Calculated properties

* Cu2NiF6 in C2/m: r²SCAN+U mean Bader effective charge QB of Cu 1.44 e, mean Bader effective charge QB of Ni 1.53 e, mean Bader effective charge QB of F -0.73 e
* Hg2Mo2TeO9 in P21/c: r²SCAN electron band mass 7.10 m_0
* NiAu2 intermetallic in #139: r²SCAN abs. cross section per particle volume (small sphere in water, 400–700 nm) 19 μm²/μm³, abs. cross section per particle volume (small sphere in water, 700–1350 nm) 3.7 μm²/μm³
* CsLi2F3 (cesium lithium fluoride) in #63: r²SCAN energy above the convex hull 47 meV atom⁻¹, cohesive energy Ec 4.10 eV/atom, density 3.48 g/cm³